Compound; Symmetry; System; Method; Result
Mo1 S2 Se2 V1; C2/m; -; r2SCAN+rVV10; "density 5.374 g/cm³; mean distance to the nearest neighbour 2.407 Å; lattice constant a 13.54 Å; lattice constant b 3.257 Å; lattice constant c 5.653 Å; β of the conventional cell 113.8 °"
C2 Sn1 Zn1 Zr4; P-6m2; -; r2SCAN; "density 6.755 g/cm³; mean distance to the nearest neighbour 2.494 Å; lattice constant a 3.350 Å; lattice constant c 14.49 Å; mean distance from the Zr site to its 3 nearest neighbours 2.307 Å"
C18H10S4; P-1; -; r2SCAN+D3(BJ); "density 1.530 g/cm³; mean distance to the nearest neighbour 1.239 Å; lattice constant a 7.266 Å; lattice constant b 7.273 Å; lattice constant c 8.130 Å; mean distance from the S site to its first shell of neighbours 1.714 Å"
TaMo2N3; R32; -; r2SCAN; "density 11.12 g/cm³; mean distance to the nearest neighbour 2.188 Å; lattice constant a 5.015 Å; lattice constant c 8.531 Å; mean distance from the Mo site to its 6 nearest neighbours 2.199 Å"
ordered Sn2.5Si0.5Pb2; Cm; -; r2SCAN; "density 6.679 g/cm³; mean distance to the nearest neighbour 2.805 Å; lattice constant a 15.51 Å; lattice constant b 4.647 Å; lattice constant c 11.46 Å; β of the conventional cell 119.2 °"
Cu3 Ge1 O8 Sn4; Pm; at 3 GPa; rev-vdW-DF2; "density 6.232 g/cm³; mean distance to the nearest neighbour 2.011 Å"
Nb3 O8 Ti1; P-3m1; -; r2SCAN+D3(BJ); "density 5.066 g/cm³; mean distance to the nearest neighbour 2.034 Å; lattice constant a 6.222 Å; lattice constant c 4.444 Å; mean distance from the O site to its 3 nearest neighbours 2.042 Å"
Al1 Sn3 Y12; P4/mmm; -; r2SCAN; "density 5.371 g/cm³; mean distance to the nearest neighbour 3.395 Å; lattice constant a 4.821 Å; lattice constant c 19.29 Å; mean distance from the Y site to its 12 nearest neighbours 3.409 Å"